Simulation summary

With r2SCAN+U, we obtain for MoLaO3 (space group Pnma) (temperature: 300) (remark: without scattering by spins) a r2SCAN+U Boltzmann-transport lattice thermal conductivity κ_l along the highest-κ direction at room temperature of 5.37 W/m·K, an average κ_L at room temperature without isotope scattering (r2SCAN+U, phonon BTE) of 5.26 W/m·K, a r2SCAN+U phonon thermal conductivity in the a direction at room temperature from Boltzmann transport theory of 5.28 W/m·K, a r2SCAN+U phonon thermal conductivity in the b direction at room temperature from the Boltzmann transport equation of 4.98 W/m·K and a r²SCAN+U Boltzmann transport lattice thermal conductivity κ_lat along [001] at room temperature of 5.37 W/m·K.
Calculations on PdMnNd2O6 (space group P21/c) (temperature: 300) with r2SCAN+U (remark: without scattering by spins) yield a r2SCAN+U Boltzmann-transport lattice thermal conductivity κ_l along the highest-κ direction at room temperature of 5.11 W/m·K, an average κ_L at room temperature without isotope scattering (r2SCAN+U, phonon BTE) of 4.83 W/m·K, a r2SCAN+U phonon thermal conductivity in the a direction at room temperature from Boltzmann transport theory of 4.76 W/m·K, a r2SCAN+U phonon thermal conductivity in the b direction at room temperature from the Boltzmann transport equation of 4.54 W/m·K and a r²SCAN+U Boltzmann transport lattice thermal conductivity κ_lat along [001] at room temperature of 5.06 W/m·K.
Calculations on Fe3CaO5 (space group Cmcm) (temperature: 300) with r2SCAN+U (remark: without scattering by spins) yield a r2SCAN+U Boltzmann-transport lattice thermal conductivity κ_l along the highest-κ direction at room temperature of 7.49 W/m·K, an average κ_L at room temperature without isotope scattering (r2SCAN+U, phonon BTE) of 5.84 W/m·K, a r2SCAN+U phonon thermal conductivity in the a direction at room temperature from Boltzmann transport theory of 7.49 W/m·K, a r2SCAN+U phonon thermal conductivity in the b direction at room temperature from the Boltzmann transport equation of 5.37 W/m·K and a r²SCAN+U Boltzmann transport lattice thermal conductivity κ_lat along [001] at room temperature of 4.61 W/m·K.
Calculations on Ga2MnO4 (space group Fd-3m) (temperature: 300) with r2SCAN+U (remark: without scattering by spins) yield a r2SCAN+U Boltzmann-transport lattice thermal conductivity κ_l along the highest-κ direction at room temperature of 16.14 W/m·K, an average κ_L at room temperature without isotope scattering (r2SCAN+U, phonon BTE) of 16.22 W/m·K, a r2SCAN+U phonon thermal conductivity in the a direction at room temperature from Boltzmann transport theory of 16.14 W/m·K, a r2SCAN+U phonon thermal conductivity in the b direction at room temperature from the Boltzmann transport equation of 16.14 W/m·K and a r²SCAN+U Boltzmann transport lattice thermal conductivity κ_lat along [001] at room temperature of 16.14 W/m·K.
With r2SCAN+U+rVV10, we obtain for CaO3 (space group Aea2) a r2SCAN+U Boltzmann-transport lattice thermal conductivity κ_l along the highest-κ direction at room temperature of 3.31 W/m·K.
With r2SCAN+U, we obtain for ZrV2O4 (space group Cmmm) (temperature: 300) (remark: without scattering by spins) a r2SCAN+U Boltzmann-transport lattice thermal conductivity κ_l along the highest-κ direction at room temperature of 27.15 W/m·K, an average κ_L at room temperature without isotope scattering (r2SCAN+U, phonon BTE) of 16.17 W/m·K, a r2SCAN+U phonon thermal conductivity in the a direction at room temperature from Boltzmann transport theory of 10.27 W/m·K, a r2SCAN+U phonon thermal conductivity in the b direction at room temperature from the Boltzmann transport equation of 10.42 W/m·K and a r²SCAN+U Boltzmann transport lattice thermal conductivity κ_lat along [001] at room temperature of 27.15 W/m·K.
Calculations on Ag2CuMnO4 (space group C2/m) (temperature: 300, grain: 20) with r2SCAN+U (remark: without scattering by spins) yield a r2SCAN+U Boltzmann-transport lattice thermal conductivity κ_l along the highest-κ direction at room temperature of 23.14 W/m·K, an average κ_L at room temperature without isotope scattering (r2SCAN+U, phonon BTE) of 17.33 W/m·K, a r2SCAN+U phonon thermal conductivity in the a direction at room temperature from Boltzmann transport theory of 19.40 W/m·K, a r2SCAN+U phonon thermal conductivity in the b direction at room temperature from the Boltzmann transport equation of 23.14 W/m·K and a r²SCAN+U Boltzmann transport lattice thermal conductivity κ_lat along [001] at room temperature of 8.14 W/m·K.